Pb3SnS4(0 1 0) surface [C2/m], slab thickness = 8.3 Å
functional: HSE06
E_vac − E_VBM: 4.8 eV

CsYSnCl6(11-20) surface [P312], slab thickness = 14.3 Å
functional: MGGAC
E_vac − E_VBM: 6.6 eV

Y3CuO6(1 1 0) surface [P-1], slab thickness = 5.8 Å
functional: r2SCAN
E_vac − E_VBM: 5.8 eV

table salt(0 0 1) surface, slab thickness = 11.2 Å
functional: HSE06@PBE
E_vac − E_VBM: 7.7 eV
lab value: NaCl (Fm-3m): ionisation energy = 9 eV

CuCd2GaS4(0 1 0) surface [Cm], slab thickness = 5.8 Å
functional: PBEsol
E_vac − E_VBM: 5.0 eV

SrCuSeF(1 0 0) surface [P4/nmm], slab thickness = 6.0 Å
functional: SOGGA
E_vac − E_VBM: 3.2 eV

ordered Ga0.2Al0.8P0.4Sb0.6(0 1 0) surface [Cm], slab thickness = 6.2 Å
functional: HSE03
E_vac − E_VBM: 5.4 eV

GeAs2Te4 [R-3m], nanosheet, 2-layer slab
functional: HSE06
E_vac − E_VBM: 4.9 eV